DFT results

## migration of O vacancies along the (101) twin boundary in the monoclinic phase of HfO2, charge state of the defect: 0
PBEsol results
remark: the same calculation in r2SCAN missed its lab check; not relaxed in its magnetic state
energy change on moving the defect from bulk HfO2 to the boundary (negative if energetically favourable): -0.75 eV